Calculations on the (101) La2Tm3Ru2 surface [P-1] with r2SCAN meta-GGA yield a surface energy per unit area of 0.95 J/m². With r2SCAN+rVV10, we obtain for the (100) ordered GaSb0.75As0.25 surface [P-43m] a surface energy per unit area of 0.86 J/m². Calculations on the (11-1) Cu2HgSnTe2S2 surface [C2] with r2SCAN+rVV10 yield a surface energy per unit area of 0.49 J/m². With r2SCAN+rVV10, we obtain for the (20-1) ordered CaTe0.25S0.75 surface [P2_1/m] a surface energy per unit area of 0.52 J/m². Calculations on the (110) TiTa2Co2CuInSn2 surface [Imm2] (NM calculation) with r2SCAN meta-GGA yield a surface energy per unit area of 2.13 J/m². With r2SCAN meta-GGA, we obtain for the (110) Mg2HgAs2 surface [Ibca] (remark: may be polar) a surface energy per unit area of 0.61 J/m². Calculations on the (311) surface of α-InCl [P213] with r2SCAN+rVV10 yield a surface energy per unit area of 0.26 J/m². Calculations on the (001) Pd2AlBi surface [P4/nmm] with r2SCAN meta-GGA yield a surface energy per unit area of 0.32 J/m². Calculations on the (101) surface of Ni8Cr2O11 [P-1] with r2SCAN+U yield a surface energy per unit area of 1.87 J/m². With r2SCAN+U, we obtain for the (100) surface of GeVO4 [I41md] a surface energy per unit area of 0.85 J/m². Calculations on the (01-1) surface of Ag4Co3ReTe16 [P-1] with r2SCAN+rVV10 yield a surface energy per unit area of 0.54 J/m². With r2SCAN meta-GGA, we obtain for the (10-13) Ba23HgSb8(BO3)8 surface [P3m1] (remark: may be polar) a surface energy per unit area of 0.57 J/m². With r2SCAN meta-GGA, we obtain for the (10-11) MnGa15As15Te surface [R3m] (remark: may be polar) a surface energy per unit area of 0.73 J/m². With r2SCAN meta-GGA, we obtain for the (11-25) ScMo3N6 surface [P6_322] a surface energy per unit area of 0.91 J/m². With r2SCAN meta-GGA, we obtain for the (001) SrNiO2 surface [Pnma] (NM calculation) a surface energy per unit area of 0.77 J/m². Calculations on the (0001) Na2TlHf6N9 surface [P-31m] with GGA-PBEsol yield a surface energy per unit area of 0.39 J/m². Calculations on the (10-14) MnFe6Co surface [R-3m] with r2SCAN meta-GGA yield a surface energy per unit area of 2.34 J/m². Calculations on the (10-13) surface of Ge4Si4B9As8N9 [P3m1] with r2SCAN meta-GGA (remark: perhaps lowered by a distortion) yield a surface energy per unit area of 1.05 J/m². With r2SCAN+rVV10, we obtain for the (210) RbLaTi2O6 surface [Pm-3m] a surface energy per unit area of 1.36 J/m². With r2SCAN meta-GGA, we obtain for the (221) surface of Zr8O2N3 [C2/m] a surface energy per unit area of 1.68 J/m². Calculations on the (-112) NaSr6O6F surface [P1] with GGA-PBEsol yield a surface energy per unit area of 0.54 J/m². With r2SCAN meta-GGA, we obtain for the (0001) Ba3B2Te6 surface [R-3c] a surface energy per unit area of 0.17 J/m². Calculations on the (120) ZrSn3O8 surface [Pmmm] with r2SCAN meta-GGA yield a surface energy per unit area of 1.42 J/m². Calculations on the (01-12) surface of TiWC2 [R3m] with r2SCAN meta-GGA yield a surface energy per unit area of 3.03 J/m². Calculations on the (11-20) Ti2Mo4CoAl surface [R-3m] with r2SCAN meta-GGA yield a surface energy per unit area of 2.48 J/m². Calculations on the (102) MgGa2SiP4 surface [I-4] with r2SCAN meta-GGA yield a surface energy per unit area of 0.85 J/m². With r2SCAN+rVV10, we obtain for the (0001) La5Ge3 surface [P6_3/mcm] a surface energy per unit area of 0.93 J/m². Calculations on the (10-10) ordered Ti3In0.5Ga0.5 surface [P-6m2] with GGA-PBEsol yield a surface energy per unit area of 1.93 J/m². With r2SCAN meta-GGA, we obtain for the (221) ordered In0.25Al0.75N surface [P-43m] (remark: may be polar) a surface energy per unit area of 2.70 J/m². With r2SCAN meta-GGA, we obtain for the (01-12) surface of Ca2BiSbO6 [R3] a surface energy per unit area of 0.86 J/m². With r2SCAN+U+rVV10, we obtain for the (02-1) surface plane of CuCrO4 (cupric chromate) [P-1] a surface energy per unit area of 0.51 J/m². Calculations on the (111) surface of pyrite-type NiAs2 [Pa-3] (no spin) with DFT-LDA yield a surface energy per unit area of 1.29 J/m².